Computed values

HSE06-D3(BJ)//r2SCAN+rVV10 run on α-AlF3(01-12) with one extra AlF3 formula unit, reaction Al(py)* + pyridine(g) → Al(py)2* (py = pyridine) at the added Al atom (originally bonded to 5 F), lateral cell area of 1.92 nm² (remark: not checked against measurements; a state may be metastable; crowded by its periodic images) finished: ΔE_rxn for the ligand-uptake step = -1.93 eV
RPBE//r2SCAN+rVV10 run on surface-fluorinated wurtzite ZnO(10-10), θ(F) = 11.9 nm⁻², reaction Zn* + F* + C2H6(g) → Zn(C2H5)* + HF(g) at a top Zn atom (originally bonded to 4 F and 1 O), lateral cell area of 1.34 nm² (remark: not checked against measurements; the surface is metastable, as it has a lower form) finished: ΔE_rxn for the ligand-uptake step = 1.75 eV
ωB97M-V//r2SCAN+rVV10 run on pristine bixbyite In2O3(111) surface, reaction In(acac)* + Hacac(g) → In(acac)2* + H* (on O) at a top In atom (originally bonded to 5 O), lateral cell area of 1.78 nm² (remark: not checked against measurements; a state may be metastable) finished: ΔE_rxn for the ligand-uptake step = -1.26 eV
rev-vdW-DF2//r2SCAN+rVV10 run on fluorinated α-Al2O3(0001) with 15.3×10¹⁴ F/cm², reaction Al* + F* + iPrOH(g) → Al(OiPr)* + HF(g) at a top Al atom (originally bonded to 3 O and 3 F), lateral cell area of 1.37 nm² (remark: not checked against measurements) finished: ΔE_rxn for the ligand-uptake step = 0.25 eV
ωB97M-V//r2SCAN+rVV10 run on β-ZrF4(-111) slab, reaction Zr(CH3)2* + F* + Al(CH3)3(g) → Zr(CH3)3* + AlF(CH3)2(g) at a top Zr atom (originally bonded to 6 F), lateral cell area of 1.80 nm² (remark: not checked against measurements) finished: ΔE_rxn for the ligand-uptake step = 0.57 eV
ωB97M-V//r2SCAN+rVV10 run on CaO (100) surface, no adsorbates, reaction Ca* + Hacac(g) → Ca(acac)* + H* (on O) at a top Ca atom (originally bonded to 5 O), lateral cell area of 1.37 nm² (remark: not checked against measurements) finished: ΔE_rxn for the ligand-uptake step = -2.30 eV
HSE06-D3(BJ)//r2SCAN+rVV10 run on SnF4(001) slab, reaction Sn* + F* + CH3OH(g) → Sn(OCH3)* + HF(g) at a top Sn atom (originally bonded to 6 F), lateral cell area of 1.65 nm² (remark: not checked against measurements) finished: ΔE_rxn for the ligand-uptake step = 0.02 eV
r2SCAN+rVV10 run on bare monoclinic ZrO2(-111), reaction Zr(HCOO)3* + HCOOH(g) → Zr(HCOO)4* + H* (on O) at a top Zr atom (originally bonded to 6 O), 1.33 nm² cell (remark: not checked against measurements; a state may be metastable) finished: ΔE_rxn for the ligand-uptake step = -1.11 eV
RPBE//r2SCAN+rVV10 run on CuCl2(001) slab, reaction Cu(NMe3)* + NMe3(g) → Cu(NMe3)2* at a top Cu atom (originally bonded to 4 Cl), lateral cell area of 1.67 nm² (remark: not checked against measurements; a lower magnetic state may exist; a state may be metastable; its electronic state is in doubt) finished: ΔE_rxn for the ligand-uptake step = 0.39 eV
HSE06-D3(BJ)//r2SCAN+rVV10 run on (10-14) surface of NiCl2 with one extra NiCl2 unit, reaction Ni* + PMe3(g) → Ni(PMe3)* at the added Ni atom (originally bonded to 4 Cl), lateral cell area of 1.44 nm² (remark: not checked against measurements; another spin state is close in energy) finished: ΔE_rxn for the ligand-uptake step = -2.19 eV
rev-vdW-DF2//r2SCAN+rVV10 run on ZnF2(110), reaction Zn* + F* + Hhfac(g) → Zn(hfac)* + HF(g) at a top Zn atom (originally bonded to 5 F), 1.65 nm² cell (remark: not checked against measurements) finished: ΔE_rxn for the ligand-uptake step = -0.26 eV
r2SCAN+rVV10 run on bare rutile SnO2(110), reaction Sn(OCH3)2* + CH3OH(g) → Sn(OCH3)3* + H* (on O) at a top Sn atom (originally bonded to 5 O), 1.29 nm² cell (remark: not checked against measurements; a state may be metastable; sensitive to the slab's thickness) finished: ΔE_rxn for the ligand-uptake step = -0.86 eV
RPBE//r2SCAN+rVV10 run on fluorinated beta-Ga2O3(010), 11.6 F/nm², reaction Ga(NMe2)* + F* + HNMe2(g) → Ga(NMe2)2* + HF(g) at a top Ga atom (originally bonded to 3 F and 2 O), lateral cell area of 1.37 nm² (remark: not checked against measurements; a state may be metastable; the surface is metastable, as it has a lower form) finished: ΔE_rxn for the ligand-uptake step = 1.12 eV
r2SCAN+rVV10 run on bare MgO(100), reaction MgCl2* + NH3(g) → MgCl2(NH3)* at a top Mg atom (originally bonded to 5 O), 1.41 nm² cell (remark: not checked against measurements; a state may be metastable) finished: ΔE_rxn for the ligand-uptake step = -0.86 eV
r2SCAN+rVV10 run on fivefold site of GaF3(01-12), reaction Ga(NMe2)* + F* + Ga(NMe2)3(g) → Ga(NMe2)2* + GaF(NMe2)2(g) at a top Ga atom (originally bonded to 5 F), lateral cell area of 2.01 nm² (remark: not checked against measurements; a state may be metastable; a structure isn't fully relaxed; its electronic state is in doubt) finished: ΔE_rxn for the ligand-uptake step = -1.34 eV
HSE06-D3(BJ)//r2SCAN+rVV10 run on fluorinated m-ZrO2(-111), F areal density 18.0 × 10¹⁴ cm⁻², reaction Zr* + F* + CH4(g) → Zr(CH3)* + HF(g) at a top Zr atom (originally bonded to already come out onto the surface, 6.4 Å from its site, and has 6 F), 1.33 nm² cell of a rebuilt version of the surface (remark: not checked against measurements; includes a rearrangement of the surface; the surface has many rebuilt forms, and lower ones may exist; the surface is metastable, as it has a lower form) finished: ΔE_rxn for the ligand-uptake step = 2.52 eV
r2SCAN+rVV10 run on LiF(100) slab, reaction Li* + F* + HCl(g) → LiCl* + HF(g) at a top Li atom (originally bonded to 5 F), lateral cell area of 1.18 nm² (remark: not checked against measurements) finished: ΔE_rxn for the ligand-uptake step = 0.29 eV
r2SCAN+rVV10 run on amorphous SiO2 at a free-OH density of 1.4 nm⁻², reaction Si* + CH3SH(g) → Si(SCH3)* + H* (on O) at a top Si atom (originally bonded to 4 O), lateral cell area of 1.45 nm² (remark: not checked against measurements; one patch of a glass that a learned potential made; the site is in a strained three-membered ring; the surface is metastable, as it has a lower form) finished: ΔE_rxn for the ligand-uptake step = -1.20 eV
r2SCAN+rVV10 run on pristine bixbyite Sc2O3(111) surface, reaction Sc(HCOO)2* + HCOOH(g) → Sc(HCOO)3* + H* (on O) at a top Sc atom (originally bonded to 5 O), lateral cell area of 1.67 nm² (remark: not checked against measurements; a state may be metastable; the last uptake includes an O atom's return to its site) finished: ΔE_rxn for the ligand-uptake step = -1.74 eV
RPBE//r2SCAN+rVV10 run on CoCl2(10-14), reaction Co* + Cl* + HBr(g) → CoBr* + HCl(g) at a top Co atom (originally bonded to 5 Cl), 1.49 nm² cell (remark: not checked against measurements) finished: ΔE_rxn for the ligand-uptake step = -0.06 eV
r2SCAN+rVV10 run on fluorinated m-HfO2(-111), F areal density 18.3 × 10¹⁴ cm⁻², reaction Hf(CH3CN)* + CH3CN(g) → Hf(CH3CN)2* at a top Hf atom (originally bonded to already come out onto the surface, 6.3 Å from its site, and has 6 F), 1.31 nm² cell of a rebuilt version of the surface (remark: not checked against measurements; the surface has many rebuilt forms, and lower ones may exist; the surface is metastable, as it has a lower form) finished: ΔE_rxn for the ligand-uptake step = -1.62 eV
ωB97M-V//r2SCAN+rVV10 run on bare NiO(100), reaction Ni* + H(Me2amd)(g) → Ni(Me2amd)* + H* (on O) (Me2amd = N,N'-dimethylacetamidinate) at a top Ni atom (originally bonded to 5 O), 1.38 nm² cell (remark: not checked against measurements) finished: ΔE_rxn for the ligand-uptake step = -1.22 eV
RPBE//r2SCAN+rVV10 run on Co(0001) surface with an adatom, reaction Co* + HCOOH(g) → Co(HCOO)* + 0.5 H2(g) at the added Co atom (originally bonded to 3 Co), lateral cell area of 1.31 nm² (remark: not checked against measurements; a state may be metastable) finished: ΔE_rxn for the ligand-uptake step = -0.72 eV
HSE06-D3(BJ)//r2SCAN+rVV10 run on MgF2(110) slab, reaction Mg* + F* + Ga(NMe2)3(g) → Mg(NMe2)* + GaF(NMe2)2(g) at a top Mg atom (originally bonded to 5 F), lateral cell area of 1.58 nm² (remark: not checked against measurements) finished: ΔE_rxn for the ligand-uptake step = 1.70 eV
RPBE//r2SCAN+rVV10 run on LaCl3(10-10), reaction La(CH3)* + Cl* + CH4(g) → La(CH3)2* + HCl(g) at a top La atom (originally bonded to 8 Cl), 1.96 nm² cell (remark: not checked against measurements) finished: ΔE_rxn for the ligand-uptake step = 2.92 eV
rev-vdW-DF2//r2SCAN+rVV10 run on β-ZrF4(100) slab, reaction Zr(hfac)* + F* + Hhfac(g) → Zr(hfac)2* + HF(g) at a top Zr atom (originally bonded to 6 F), lateral cell area of 1.54 nm² (remark: not checked against measurements; crowded by its periodic images) finished: ΔE_rxn for the ligand-uptake step = 0.37 eV
ωB97M-V//r2SCAN+rVV10 run on InF3(01-12) slab, reaction In(HCOO)* + F* + HCOOH(g) → In(HCOO)2* + HF(g) at a top In atom (originally bonded to 6 F), lateral cell area of 1.17 nm² (remark: not checked against measurements; a state may be metastable) finished: ΔE_rxn for the ligand-uptake step = -0.16 eV
RPBE//r2SCAN+rVV10 run on fivefold site of ScF3(100), reaction ScCl2* + F* + SiCl4(g) → ScCl3* + SiFCl3(g) at a top Sc atom (originally bonded to 5 F), lateral cell area of 1.62 nm² (remark: not checked against measurements; a state may be metastable) finished: ΔE_rxn for the ligand-uptake step = 0.36 eV
RPBE//r2SCAN+rVV10 run on Rh(111) surface with an adatom, reaction RhCl2(CO)* + CO(g) → RhCl2(CO)2* at the added Rh atom (originally bonded to 3 Rh), lateral cell area of 1.55 nm² (remark: not checked against measurements; a state may be metastable; its electronic state is in doubt; r2SCAN+rVV10's magnetism here may be an artefact) finished: ΔE_rxn for the ligand-uptake step = -1.69 eV
HSE06-D3(BJ)//r2SCAN+rVV10 run on LaF3(0001), reaction La* + F* + SiBr4(g) → LaBr* + SiFBr3(g) at a top La atom (originally bonded to 9 F), 1.33 nm² cell (remark: not checked against measurements) finished: ΔE_rxn for the ligand-uptake step = -0.83 eV
HSE06-D3(BJ)//r2SCAN+rVV10 run on bixbyite-structure Y2O3(111) fluorinated to 3.1 F per nm², reaction Y* + F* + HCOOH(g) → Y(HCOO)* + HF(g) at a top Y atom (originally bonded to 3 O and 3 F), lateral cell area of 1.94 nm² (remark: not checked against measurements; a state may be metastable) finished: ΔE_rxn for the ligand-uptake step = 0.12 eV